Mo4NiCuAl10 (space group Pmmm, orthorhombic), neutral point defect V_Al (next to 8 Al and 4 Mo), 32-atom cell; r²SCAN+rVV10; density of states within about 0.4 eV of the Fermi level: 0.488 states/eV per atom; spin polarisation near the Fermi level: -38.40 %; net spin moment of the cell: 3.565 μB; largest spin moment on one atom: 0.886 μB